Calculated properties

* Cd4ZnHg3Se4Te4 (space group Cm, no. 8): PBEsol density 6.594 g/cm³, mean distance to the nearest neighbour 2.659 Å, lattice constant a 29.04 Å, lattice constant b 4.420 Å, lattice constant c 7.655 Å, β of the conventional cell 95.09 °